Calculated properties

Task: estimate the DFT (r2SCAN) result for Zr replacing Hf (site 1 of 2) in Hf2InC (hafnium indium carbide) in R3m (1 in 14).
Answer: mean density of states in a window of roughly ±0.4 eV centred on E_F 0.275 states/eV per atom

Task: estimate the HSE12s result for S substituting for N (next to 6 W) in V2W3C2N3 in P3m1 (1 in 12).
Answer: mean density of states in a window of roughly ±0.4 eV centred on E_F 0.212 states/eV per atom

Q: What does SG4 give for Ir3Rh15Al16Ga2 in P1 (middle pair)?
A: The mean density of states in a window of roughly ±0.4 eV centred on E_F is 0.356 states/eV per atom.

Task: estimate the DFT-PBEsol result for Ga4BiTa7C4 in P-6m2 (middle pair).
Answer: mean density of states in a window of roughly ±0.4 eV centred on E_F 0.392 states/eV per atom